r2SCAN predicts that an O atom (neighbours In at 2.11 Å (which has 5 O), In at 2.15 Å (6 O), In at 2.26 Å (6 O); 2.81 Å from the defect) at an O vacancy with one H 2.5 Å away (charge -1; as H on metal; the missing O was bonded to 4 In; the metals nearest to the vacant site are In at 1.6 Å, In at 1.9 Å, In at 2.4 Å, In at 2.6 Å and Zn at 3.6 Å) in amorphous InZnO_x (In/Zn = 2/1) (remark: such values missed their lab check; a learned potential made the glass; it may ionize in a larger cell; metals trap two of the electrons, and in HSE06 such forms are almost never as stable as charge +1) has a ¹⁷O quadrupole coupling constant (C_Q) of 3.05 MHz and an electric field gradient asymmetry parameter of 0.23.